[RPBE] a single Ir adatom on W(110) under 3% of biaxial compression (remark: the same calculation in r2SCAN+rVV10 missed its lab check on metal adatoms): adsorption energy referenced to the isolated gas-phase atom (negative if bound) = -6.985 eV
[RPBE] Cu adatom on N-covered Cu(100) (θ = 0.25 ML) (remark: the same calculation in r2SCAN+rVV10 missed its lab check on metal adatoms; the added element's arrangement is assumed): adsorption energy referenced to the isolated gas-phase atom (negative if bound) = -2.259 eV
[r2SCAN+rVV10] single adsorbed tungsten atom on (0001)-oriented ruthenium strained 3% in biaxial tension (remark: this method missed its lab check on metal adatoms): adsorption energy referenced to the isolated gas-phase atom (negative if bound) = -7.101 eV
[r2SCAN+rVV10] a single Ir adatom on Co(0001) under 1.5% of biaxial tension (remark: this method missed its lab check on metal adatoms): adsorption energy referenced to the isolated gas-phase atom (negative if bound) = -5.914 eV
[PBEsol] Cu adatom on pseudomorphic 2 ML Ir/Rh(111) (remark: the same calculation in r2SCAN+rVV10 missed its lab check on metal adatoms; the added element's arrangement is assumed): adsorption energy referenced to the isolated gas-phase atom (negative if bound) = -3.625 eV
[RPBE] single adsorbed platinum atom on a pseudomorphic platinum double layer supported on Ir(111) (remark: the same calculation in r2SCAN+rVV10 missed its lab check on metal adatoms; the added element's arrangement is assumed): adsorption energy referenced to the isolated gas-phase atom (negative if bound) = -3.533 eV
[PBEsol] single Mo adatom on a pseudomorphic Ta monolayer on Mo(110) (remark: the same calculation in r2SCAN+rVV10 missed its lab check on metal adatoms; the added element's arrangement is assumed): adsorption energy referenced to the isolated gas-phase atom (negative if bound) = -5.296 eV
[r2SCAN+rVV10] single Cl adatom on a MoS2 monolayer (remark: not checked against measurements): adsorption energy referenced to the isolated gas-phase atom (negative if bound) = -0.847 eV
[RPBE] single Pd atom adsorbed on Ta(110) (remark: the same calculation in r2SCAN+rVV10 missed its lab check on metal adatoms): adsorption energy referenced to the isolated gas-phase atom (negative if bound) = -4.389 eV
[r2SCAN+rVV10] single Au adatom on the adsorbate-free Ti-terminated TiN(111) face (remark: this method missed its lab check on metal adatoms; the slab's magnetism may be an artefact): adsorption energy referenced to the isolated gas-phase atom (negative if bound) = -4.537 eV
[r2SCAN+rVV10] single P atom adsorbed on Ni(111) (remark: not checked against measurements): adsorption energy referenced to the isolated gas-phase atom (negative if bound) = -5.101 eV
[r2SCAN+rVV10] one Rh adatom on pristine θ-TaN(0001) with Ta termination (remark: this method missed its lab check on metal adatoms; the program warned about an electronic state; the slab's magnetism may be an artefact): adsorption energy referenced to the isolated gas-phase atom (negative if bound) = -6.751 eV